First-principles data

Within B3LYP-D4/C-PCM with 12 explicit outer waters, the neutral complex [Hf(C6H4NO2)(OH)3(H2O)2] in water (capped octahedral, singlet, ligand bound by 1 carboxyl O and 1 ring N; ligand, in any protonation state: picolinate) is found to have an average Hf–O(carboxyl) bond length of 2.225 Å, an average Hf–N(ring) bond length of 2.408 Å, a mean bond length ⟨Hf–OH⟩ of 2.066 Å, a mean bond length ⟨Hf–O_w⟩ of 2.303 Å, a number of solute–H···OH₂ hydrogen bonds to the outer waters of 6 and a total number of HBs accepted from the outer solvating waters of 7.